LaZn$_{2}$In (Cmcm) / PET-OMat-S (machine-learned potential) / incompressibility 59 GPa
Zn3SSeTe (Imm2) / MACE-MPA-0 (machine-learned potential) / incompressibility 52 GPa
TiAgCuAl (F$\bar{4}$3m) / DFT (PBEsol) / incompressibility 137 GPa
Sr3Cd2Sn2 (Immm) / PET-MAD-S 1.6 (machine-learned potential) / incompressibility 33 GPa
YFeIn (C2/m) / DFT (PBEsol) / incompressibility 85 GPa
MgY2Ag (Amm2) / PET-OMat-S (machine-learned potential) / incompressibility 46 GPa
Nb2Co3Sn2 (R3m) / PET-OMat-S (machine-learned potential) / incompressibility 164 GPa
Sr$_{5}$PbSe$_{6}$ (P$\bar{3}$1m), on the lattice of Sr5PbTe6 / r2SCAN meta-GGA / incompressibility 17 GPa
Ca$_{2}$CdO$_{3}$ (C2/m) / SevenNet-l3i5 (machine-learned potential) / incompressibility 107 GPa
Ag$_{2}$CoAl$_{3}$ (P4/mmm) / MACE-MPA-0 (machine-learned potential) / incompressibility 108 GPa
ScNbBi (I4/mmm) / PET-OMAD-S (machine-learned potential) / incompressibility 94 GPa
NaCaLuF6 (P3) / DFT (PBEsol) / incompressibility 89 GPa
Au$_{2}$CdPbS$_{3}$Te (Cm), on the lattice of Ag2CdPbS3Te / DFT (PBEsol) (remark: doubtful: a control may not isolate what it is meant to, or may not be quite as described) / incompressibility 28 GPa
BaTa$_{4}$C$_{6}$ (P4/mmm), on the lattice of BaTa4O6 / SevenNet-0 (machine-learned potential) / incompressibility 295 GPa
Fe$_{2}$Ir$_{4}$GaAl (P4/mmm) / MACE-MPA-0 (machine-learned potential) / incompressibility 242 GPa
InAlO$_{2}$ (Cm) / MACE-MPA-0 (machine-learned potential) / incompressibility 21 GPa
Al$_{5}$P$_{2}$As$_{3}$ (Imm2) / MACE-MPA-0 (machine-learned potential) / incompressibility 88 GPa
BaB2PbO6 (R-3) / SevenNet-0 (machine-learned potential) / incompressibility 75 GPa
CMn2 (P-3m1) / r2SCAN meta-GGA / incompressibility 114 GPa
Cs$_{3}$TaO$_{4}$ (I$\bar{4}$2m) / MACE-MPA-0 (machine-learned potential) / incompressibility 25 GPa
Cu$_{4}$Rh$_{2}$NiAl$_{7}$ (C2/m) / PET-OMat-S (machine-learned potential) / incompressibility 141 GPa
CoPt$_{2}$Ni$_{9}$ (P4/mmm) / EAM (force field) / incompressibility 200 GPa
Fe$_{3}$Ir (P4/mmm) / DFT (PBEsol) / incompressibility 226 GPa
Ta$_{2}$MoSi$_{2}$ (P4/mbm) / DFT (PBEsol) / incompressibility 230 GPa